Calculated properties

Compound & System & Theory & Remark & Result \\
\hline
amorphous SiO2 with a surface OH density of 4.1 nm⁻² & band of the bend of OH bonded to Si (mixed with the motion of the slab's own bonds; Si-O stretch of OH bonded to Si; the 2nd highest in wavenumber of 3 such; one mode per cell) at the reacting site before the step O-H* + Si(nPr)(OMe)3 → O-Si(nPr)(OMe)2* + MeOH, cell area 1.5 nm² & rev-vdW-DF2 & such values missed their lab check in r2SCAN+rVV10; one small patch, and a learned potential made the glass; less sure, as it couples to atoms that were held & harmonic frequency ω 851 1/cm \\
clean β-Si3N4(0001) surface & band of the C-H stretch of CH3 bonded to N (the highest in wavenumber of 3 such; one mode per cell) at the reacting site after the step Hf(NEtMe)4 → Hf(NEtMe)3* + NEtMe*, cell area 1.5 nm² & r2SCAN+rVV10 & such values missed their lab check in r2SCAN+rVV10; the product may have lower forms & harmonic frequency ω 3119 1/cm; ν_anh (Morse estimate) 2988 1/cm; harmonic frequency of the deuterated isotopologue (D replacing H) 2299 1/cm \\
fully passivated Si(100)-2×1 with one OH on each dimer atom along one side of the row and one H on each along the other & band of the antisymmetric deformation of CH3 bonded to N (mixed with the antisymmetric deformation of CH3 bonded to C; the lower in wavenumber of 2 such; 3 modes per cell) at the reacting site after the step O-H* + Hf(NEtMe)4 → O-Hf(NEtMe)3* + HNEtMe, cell area 1.2 nm² & rev-vdW-DF2 & the product may have lower forms & intensity-weighted harmonic frequency ΣI_iω_i/ΣI_i 1405 1/cm \\
(-111) facet of monoclinic HfO2 hydroxylated to 2.3 terminal and 2.3 bridging OH sites per nm² & band of the bend of OH bonded to two Hf (the lower in wavenumber of 2 such; one mode per cell) at the reacting site before the step Mo(CO)6 → Mo(CO)5* + CO, cell area 1.3 nm² & GGA-PBEsol & such values missed their lab check in r2SCAN+rVV10 & harmonic frequency ω 1022 1/cm \\
hydrogen-terminated Si-face 4H-SiC(0001) surface (one H on each surface Si) & gain peak (mostly the symmetric C-H stretch of CH3 bonded to Si) in the infrared difference spectrum (after less before, reacting groups only, field normal to the surface, 20 cm-1 line width) of the step Si-H* + SiMe3(NMe2) → Si-SiMe3* + HNMe2, cell area 1.0 nm² & r2SCAN+rVV10 & the product may have lower forms & harmonic frequency ω 3011 1/cm \\
Ge(100)-(2×1), with one OH and one H on each dimer, and every OH on the same side of the row & gain peak (mostly the umbrella of CH3 bonded to Si) in the infrared difference spectrum (after less before, reacting groups only, field normal to the surface, 20 cm-1 line width) of the step O-H* + SiMe3(NMe2) → O-SiMe3* + HNMe2, 1.3 nm² cell & r2SCAN+rVV10 & the product may have lower forms & harmonic frequency ω 1265 1/cm \\
gaseous RuF2Cl & name: chlorodifluororuthenium & ωB97X-D3(BJ) & - & ω_harm (mode 1 of 6, numbered by increasing wavenumber) 135 1/cm; ω_harm (mode 2 of 6, numbered by increasing wavenumber) 144 1/cm; ω_harm (mode 3 of 6, numbered by increasing wavenumber) 200 1/cm; ω_harm (mode 4 of 6, numbered by increasing wavenumber) 423 1/cm; ω_harm (mode 5 of 6, numbered by increasing wavenumber) 662 1/cm; ω_harm (mode 6 of 6, numbered by increasing wavenumber) 697 1/cm \\